Simulation summary

## NiAl (nickel monoaluminide) in Pm-3m, vacancy-mediated germanium diffusion, substitutional on the Ni site, paired with V_Ni
PBEsol on r²SCAN geometries results
remark: not checked against measurements
solute–vacancy binding enthalpy at 0 K (positive when the pair is bound): 0.12 eV

## Ti5Si3 (pentatitanium trisilicide) in P6_3/mcm, vacancy-mediated cobalt diffusion, substitutional on the Ti site, paired with V_Ti
RPBE on r²SCAN geometries results
remark: not checked against measurements
solute–vacancy binding enthalpy at 0 K (positive when the pair is bound): 0.06 eV

## HfN (hafnium(III) nitride) in Fm-3m, vacancy-mediated sodium diffusion, substitutional on the Hf site, paired with V_Hf
RPBE on r²SCAN geometries results
remark: not checked against measurements
solute–vacancy binding enthalpy at 0 K (positive when the pair is bound): 0.01 eV

## RuAl (ruthenium monoaluminide) in Pm-3m, vacancy-mediated magnesium diffusion, substitutional on the Ru site, paired with V_Ru
r2SCAN meta-GGA results
remark: not checked against measurements
solute–vacancy binding enthalpy at 0 K (positive when the pair is bound): 0.25 eV

## ZrN (zirconium(III) nitride) in Fm-3m, vacancy-mediated titanium diffusion, substitutional on the Zr site, paired with V_Zr
PBEsol on r²SCAN geometries results
remark: not checked against measurements
solute–vacancy binding enthalpy at 0 K (positive when the pair is bound): 0.10 eV

## TiSi2 in Fddd, Ru migration by the vacancy mechanism, on Ti's site, paired with a vacancy of Ti, axes a < b < c
PBEsol on r²SCAN geometries results
remark: not checked against measurements
solute–vacancy binding enthalpy at 0 K (positive when the pair is bound): 0.37 eV